DFT results

With r2SCAN+rVV10 with HSE06 band edges, we obtain for P-3m1 ZrTe2(0001) on Fm-3m SnF3(111) (remark: this method failed a lab check: a barrier's change between two metals on one substrate) an n-type Schottky barrier height of 1.95 eV and a p-type Schottky barrier height of 2.02 eV.
Calculations on a Ga₀.₉Hf₀.₁O₁.₅₅/GaN gate stack with r2SCAN with hybrid band edges (remark: a learned potential made the glass; this method failed a lab check: barrier for electrons) yield a conduction band discontinuity (Ga₀.₉Hf₀.₁O₁.₅₅ relative to GaN) of 0.558 eV.
Calculations on Ni2Si on AlAs(110) with r2SCAN with HSE06 band edges (remark: this method failed a lab check: a barrier's change between two contacts on one III–V crystal; this method failed a lab check: a barrier's change between two nitrides or other such compounds on Si or Ge) yield an n-type Schottky barrier height of 0.81 eV and a p-type Schottky barrier height of 1.18 eV.
Calculations on Mg2Au on Si(001) with r2SCAN with HSE06 band edges (remark: this method failed its lab check) yield an n-type Schottky barrier height of 0.43 eV and a p-type Schottky barrier height of 0.69 eV.
With r2SCAN+rVV10 with HSE06 band edges, we obtain for a cubic LaSb(100)/trigonal SnS₂(0001) stack (remark: this method failed a lab check: a barrier's change between two metals on one substrate) an n-type Schottky barrier height of 0.22 eV and a p-type Schottky barrier height of 2.07 eV.
With r2SCAN+rVV10 with HSE06 band edges, we obtain for a cubic ErMg(110)/orthorhombic InVO₄(011) stack (remark: this method failed a lab check: a barrier's change between two metals on one substrate; 4f levels left out) an n-type Schottky barrier height of 0.91 eV and a p-type Schottky barrier height of 3.74 eV.
With r2SCAN+rVV10 with HSE06 band edges, we obtain for a Pd(111) coating on Ta₂O₅(100) an n-type Schottky barrier height of 1.18 eV.
Calculations on ZrZn/CdSe(10-10) with r2SCAN with HSE06 band edges (remark: this method failed its lab check) yield an n-type Schottky barrier height of -0.04 eV and a p-type Schottky barrier height of 1.45 eV.
Calculations on TiP on β-Ga2O3(001) with r2SCAN with HSE06 band edges (remark: this method failed its lab check) yield an n-type Schottky barrier height of 0.00 eV and a p-type Schottky barrier height of 4.19 eV.
Calculations on Co₂Si/β-Ga₂O₃(001) with r2SCAN with HSE06 band edges (remark: this method failed its lab check) yield an n-type Schottky barrier height of 0.38 eV and a p-type Schottky barrier height of 3.80 eV.
With r2SCAN+rVV10 with HSE06 band edges, we obtain for monolayer HfS₂ supported on HfSiS (remark: this method failed a lab check: a barrier's change between two contacts, against spectra) an n-type Schottky barrier height of 0.267 eV and a p-type Schottky barrier height of 1.786 eV.
With r2SCAN with HSE06 band edges, we obtain for Nb₃Os/4H-SiC(000-1) (remark: this method failed its lab check) an n-type Schottky barrier height of 0.75 eV and a p-type Schottky barrier height of 2.38 eV.